First-principles data

Crystal & Space group & Theory & Remark & Result \\
\hline
U3Fe2NiAl3 & P-62m & DFT (LDA) & doubtful: it includes the strain energy of another functional's geometry & formation energy -0.21 eV per atom \\
CoOTe & P4/nmm, tetragonal & DFT (r2SCAN) & - & volume 17.7 Å³ per atom \\